We ran RPBE on silicon nitride (Si3N4) (No. 159) (α-Si3N4-type, shear plane (0001), shear direction [11-20], stress-free in all other components) (remark: not checked against measurements; the indices depend on the axes' setting, which may be turned 180° about c from the usual one) and found that its engineering shear strain at peak shear stress is 35 %.